Task: estimate the r²SCAN+rVV10 result for SnCuTi in P6_3mc.
Answer: net transport spin polarization along the majority-spin direction 0.00 %, rms group velocity of electrons at the Fermi energy 2.62 10⁵ m/s, minimum plasma energy ħω_p over all directions 1.37 eV, resistivity–mean free path product 33.6 10⁻¹⁶ Ω m², ρ × λ (best axis) 16.9 10⁻¹⁶ Ω m² and product of bulk resistivity and mean free path along the least favourable axis 66.7 10⁻¹⁶ Ω m²